Simulation summary

Mo3Ta2 (Fmmm, orthorhombic)
functional: DFT-LDA
formation energy from the elements: -0.07 eV per atom

Ti2RuAl5 (Cmmm)
functional: optB88-vdW
formation energy from the elements: -0.47 eV per atom

AlNiPt2Co2 (P4mm, tetragonal)
functional: DFT (PBEsol)
formation energy from the elements: -0.24 eV per atom

AlInBAs3 (Cm, monoclinic)
functional: r2SCAN meta-GGA
formation energy from the elements: -0.21 eV per atom